DFT results

tetragonal O6TaTlZr [P42nm] | DFT (r2SCAN) | Tl 6s orbital occupancy per atom 0.7 | occupied Tl 6s band center relative to the valence band maximum -5.76 eV | Tl 6p orbital occupancy per atom 0.7 | occupied Tl 6p band center relative to the valence band maximum -3.48 eV | Zr 4d orbital occupancy per atom 1.7 | occupied Zr 4d band center relative to the valence band maximum -3.30 eV
Sc2AuIn [Fm-3m] | DFT (r2SCAN) | Im ε_inter at ħω = 0.5 eV 28 | Im ε_inter at ħω = 0.75 eV 14 | Im ε_inter at ħω = 1 eV 18 | Im ε_inter at ħω = 1.25 eV 13 | Im ε_inter at ħω = 1.5 eV 13 | Im ε_inter at ħω = 2 eV 12
monoclinic Ba2LaNpS6 [P21/c] | r²SCAN+rVV10 | VB1–VB2 splitting in the spin channel of the VBM 0.02 eV
orthorhombic F6PbRbRh [Imma] | DFT (r2SCAN) | mean atomic volume 17.3 A^3/atom
In2BiSe [I41/amd] | r²SCAN+rVV10 | reflectance trough wavelength 670 nm | reflectivity at the dip 51 %
orthorhombic NbZn2Zr3 [Cmmm] | DFT (r2SCAN) | intraband plasma frequency 2.51 eV | vF,rms 2.17 ×10⁵ m/s | resistivity–mean free path product (ρλ) 18.1 ×10⁻¹⁶ Ω m² | smallest intraband plasma frequency 2.44 eV | ωp,max 2.61 eV | ρλ product along the best axis 17.0 ×10⁻¹⁶ Ω m²
tetragonal As4CuNi3Y2 [P-4m2] | DFT (r2SCAN) | optical reflectivity R at 450 nm 49 % | optical reflectivity R at 550 nm 51 % | optical reflectivity R at 633 nm 50 % | optical reflectivity R at 650 nm 50 %
monoclinic AsP2SeY4 [P2/m] | DFT (r2SCAN) (remark: metallic, and in good metals electrons carry most of the heat) | ratio of bulk to shear moduli (K/G) 1.44 | longitudinal wave speed cL 5.78 km/s | shear wave velocity 3.48 km/s | average acoustic velocity 3.84 km/s | Debye temperature 399 K | minimum lattice thermal conductivity 0.86 W/m·K
YInI6 [C2] | r²SCAN+rVV10 | electron effective mass 1.50 m_0
BaAl4O7 [Pnma] | DFT (r2SCAN) | ratio of bulk to shear moduli (K/G) 1.11 | longitudinal wave speed cL 4.84 km/s | shear wave velocity 3.10 km/s | average acoustic velocity 3.40 km/s | Debye temperature 426 K | minimum lattice thermal conductivity 1.1 W/m·K
LiVO(PO4) [Pnma] | r²SCAN+U | electron effective mass along the b axis 1.5 m_0 | effective electron mass in the a direction 1.9 m_0
rhombohedral Bi3Cs3S8Sn [R-3m] | r²SCAN+SOC | valence-band spin-splitting energy 0.00 meV | spin-splitting parameter α of the valence band 0.00 eV Å | conduction-band spin splitting 0.00 meV | k-linear conduction-band spin-splitting coefficient 0.00 eV Å
cubic F6LiTc [Fm-3m] | DFT (r2SCAN) | magnetic moment per atom 0.25 μB per atom
tetragonal Al5Hf2Pd2Ti [P4/mbm] | DFT (r2SCAN) | ρλ along the worst axis 23.3 ×10⁻¹⁶ Ω m²
trigonal CoF6InNa [P-31c] | r²SCAN+U | electron effective mass 0.63 m_0
rhombohedral potassium hexafluoroaurate [R-3m] | DFT (r2SCAN) | ratio of bulk to shear moduli (K/G) 2.23 | longitudinal wave speed cL 2.69 km/s | shear wave velocity 1.42 km/s | average acoustic velocity 1.59 km/s | Debye temperature 192 K | minimum lattice thermal conductivity 0.50 W/m·K